First-principles data

Task: estimate the r2SCAN ΔSCF on r2SCAN+rVV10 geometries result for a surface Hf atom (bonded to 5 O, and to Cl of the adsorbate; 0.9 Å below the adsorbate-free surface's top heavy atom) beside intact adsorbed TaCl5 on clean m-HfO₂(001) (adsorbate coverage of 0.95 per nm²) (remark: its lab check passed, but had no case like this; the surface is metastable, as it has a lower form; its calibration, in a metal, may not carry over; at best metastable, as a reacted form is lower; less sure for a transition metal in a compound).
Answer: BE(Hf 4f7/2) relative to E_vac of the surface prior to adsorption (single-line experimental calibration) 22.02 eV